| Crystal | Space group | Functional | Result |
|---|---|---|---|
| monoclinic CdGeSbAs | Cc | r2SCAN+rVV10 | volume 28 Å3/atom |
| Ag2ZnSnSeS3 | Cm | r²SCAN | enthalpy of formation -0.5 eV per atom |